r2SCAN+SOC gives copper cobalt zirconium sulfide (CuCoZrS4) in Imma (remark: The undoped crystal's own electrons and holes change the coefficient by 10 μV/K or more up to 10¹⁸ per cm³ at 300 K, up to 10²⁰ at 600 K and up to 10²⁰ at 900 K, and the second set's often at heavier doping and lower temperature too. Those values, of which some even have their sign reversed, hang on the gap, and on giving electrons and holes the same relaxation time. r2SCAN usually makes a gap too narrow) an intrinsic carrier conc. (T = 300 K) of 1.8e+17 cm⁻³, an intrinsic carrier conc. (T = 600 K) of 1.2e+19 cm⁻³ and an intrinsic carrier conc. (T = 900 K) of 6.9e+19 cm⁻³.
r2SCAN+SOC gives half-Heusler YPdSb (remark: The undoped crystal's own electrons and holes change the coefficient by 10 μV/K or more up to 10¹⁸ per cm³ at 300 K, up to 10¹⁹ at 600 K and up to 10²⁰ at 900 K, and the second set's often at heavier doping and lower temperature too. Those values hang on the gap, and on giving electrons and holes the same relaxation time. HSE06 gives these bands a gap of 0.34 eV) an intrinsic Seebeck coefficient at 300 K of 122 uV/K, an intrinsic Seebeck coefficient at 600 K of 43 uV/K and an intrinsic Seebeck coefficient at 900 K of 20 uV/K.
HSE06+SOC predicts that electrons in alpha-Li7VN4 has a maximum S²σ/τ at 300 K of 6.5 ×10¹⁰ W/(m K² s), a maximum S²σ/τ at 600 K of 16 ×10¹⁰ W/(m K² s) and a maximum S²σ/τ at 900 K of 26 ×10¹⁰ W/(m K² s).
r2SCAN+SOC gives Ag1 Ge1 In1 Se4 in I-4 a ratio of electrical conductivity to relaxation time at 900 K without doping of 0.0027 ×10¹⁸ per Ω m s.